Simulation summary

When O-vacancy defect in a-In-Ga-Zn-O of metal composition In:Ga:Zn = 3:1:1 (atomic) (168-atom supercell, sample 4) is calculated with HISS (remark: a learned potential made the glass; not checked against measurements), the minimax barrier for long-range diffusion starting at the lowest-energy site, charge state +2 is 1.58 eV.